PBE+D3(BJ) predicts that Bi(Se) (next to 3 Pt) in Sn2PtS4Se2 (P3m1) (1 in 8) (remark: doubtful) has a substitution energy of 0.80 eV.

DFT (PBEsol) gives C(B) in Sc3BIn (R-3m) (1 in 7) a substitution energy of -1.46 eV.

DFT (PBE) predicts that Se(S) (site 5 of 6) in HfNbSnS6 (P3m1) (1 in 24) (remark: doubtful: it includes the strain energy of another functional's geometry) has a substitution energy of 0.20 eV.

MACE-MPA-0 (machine-learned potential) gives Ga(Rh) in B2 rhodium aluminide (Pm-3m) (1 in 16) a substitution energy of 2.91 eV.

DFT (PBEsol) gives Ge substituting for As in omeiite (OsAs2) (Pnnm) (1 in 16) a substitution energy of 0.86 eV.

DFT (PBE) predicts that In(Si) (site 1 of 3) in TiSi3C4 (P3m1) (1 in 12) (remark: doubtful) has a substitution energy of 4.02 eV.

SevenNet-0 (machine-learned potential) gives Pb(In) (site 1 of 3) in In7PAs6 (R3) (1 in 14) a substitution energy of 0.61 eV.

MACE-MPA-0 (machine-learned potential) gives Sb(Si) (site 3 of 4) in GeSi4 (R-3m) (1 in 32) a substitution energy of 0.62 eV.

DFT-LDA gives In substituting for Ge in A15 V3Ge (Pm-3n) (1 in 8) (remark: doubtful: it includes the strain energy of another functional's geometry) a substitution energy of 2.04 eV.

MACE-MPA-0+D3(BJ) (machine-learned potential) gives Cd(Al) (site 5 of 6) in Al2AsP (P3m1) (1 in 18) a substitution energy of 1.54 eV.

PET-OMAD-S+D3(BJ) (machine-learned potential) predicts that Ge(Al) (site 3 of 4) in InAl4P3As2 (Imm2) (1 in 12) has a substitution energy of 1.14 eV.

PET-OMAD-S (machine-learned potential) predicts that Zn(In) in Nb3In (Pm-3n) (1 in 8) has a substitution energy of 0.10 eV.

PBE+D3(BJ) predicts that As(S) (site 5 of 6) in Sb4S3Se3 (Pm) (1 in 12) has a substitution energy of 1.50 eV.

SevenNet-l3i5 (machine-learned potential) gives Cl(O) (next to 1 Ir and 2 Pt) in IrPtO4 (Cmmm) (1 in 16) a substitution energy of 2.56 eV.

DFT-LDA gives B(Si) (next to 4 Ge) in SiGe (Amm2) (under -1.2% of biaxial strain in the (100) plane ({110} on the underlying cubic axes), 1 in 16) (remark: doubtful: it includes the strain energy of another functional's geometry) a substitution energy of 0.90 eV.

DFT-LDA gives Ir(Ru) in TaRu2Al (P4/mmm) (1 in 16) (remark: doubtful: it includes the strain energy of another functional's geometry) a substitution energy of -0.04 eV.

DFT-LDA predicts that Ga(Al) (site 1 of 3) in CoAl6 (R-3m) (1 in 24) has a substitution energy of 0.19 eV.

DFT-LDA predicts that C(N) in cubic spinel trigermanium tetranitride (1 in 16) (remark: doubtful: the cell isn't fully relaxed) has a substitution energy of 3.96 eV.

r2SCAN meta-GGA predicts that Br(Se) (site 1 of 3) in Mg6S2Se3Te (P3m1) (1 in 12) has a substitution energy of 1.91 eV.

PET-OMat-S (machine-learned potential) gives Al substituting for Pt in Cs2PtI6 (Fm-3m) (1 in 4) a substitution energy of -1.30 eV.

DFT (PBE) gives Br substituting for S in galena (PbS) (Fm-3m) (1 in 16) (remark: doubtful) a substitution energy of 0.16 eV.

PET-OMat-S (machine-learned potential) gives Sb(Te) (site 1 of 4) in HgZn3S2Te2 (P3m1) (1 in 12) a substitution energy of 1.24 eV.

rev-vdW-DF2 gives I(S) in WMoSTe3 (P3m1) (1 in 4) a substitution energy of 1.22 eV.

DFT (PBEsol) gives Hg(Al) in GaAlInP3 (P3m1) (1 in 4) a substitution energy of 2.03 eV.

PET-MAD-S 1.6 (machine-learned potential) gives P(Te) (site 5 of 5) in In3GaGeTe5 (C2) (1 in 15) a substitution energy of 0.60 eV.

RPBE gives N(O) (next to 1 Mg and 3 Mo) in majindeite (Mg2Mo3O8) (1 in 16) (remark: doubtful: it includes the strain energy of another functional's geometry) a substitution energy of 3.05 eV.

r2SCAN meta-GGA gives I(S) in bulk Janus 2H-MoSSe (under +1.5% of biaxial strain in the (0001) plane, 1 in 8) (remark: doubtful: it includes the strain energy of another functional's geometry) a substitution energy of 2.07 eV.

DFT (PBEsol) predicts that O(N) (site 2 of 4) in Zr8CN7 (P-1) (1 in 14) (remark: doubtful: it includes the strain energy of another functional's geometry) has a substitution energy of -1.23 eV.

PET-OMat-S (machine-learned potential) predicts that As(P) in Na4HgP2 (R-3m) (1 in 8) has a substitution energy of -0.10 eV.

DFT (PBE) predicts that As(Ge) in GeSi3 (R3m) (1 in 7) has a substitution energy of 0.45 eV.

DFT (PBE) predicts that Al(Ga) in GaBAs2 (R3m) (1 in 7) has a substitution energy of -0.22 eV.

DFT (PBE) predicts that Si(N) (site 1 of 4) in Ga3AlN4 (P3m1) (1 in 16) (remark: doubtful: it includes the strain energy of another functional's geometry) has a substitution energy of 6.29 eV.